DFT results

* NaPd2 [Fd-3m]: WC electronic DOS in a window of about ±0.2 eV centered on the Fermi energy 0.508 states/eV per atom
* NbRh2Cu [P4/mmm]: vdW-DF3-opt1 electronic DOS in a window of about ±0.2 eV centered on the Fermi energy 0.257 states/eV per atom, avg. Fermi velocity v$_F$ 4.841 10⁵ m/s